Calculated properties

At the r²SCAN level, germanium-doped P6₃mc InN with 1.39% substitution on the indium sublattice (4.5×10²⁰ dopant atoms/cm³) (periodically repeated neutral dopants, lattice constants fixed at the undoped r2SCAN values, no SOC) (remark: not checked against measurements) shows a doping-induced valence band edge shift (aligned at the host cores) of -0.022 eV, a remaining spectral weight at the top of the valence band of 98 % and a Ge-projected weight of the valence-band edge of 0.1 %.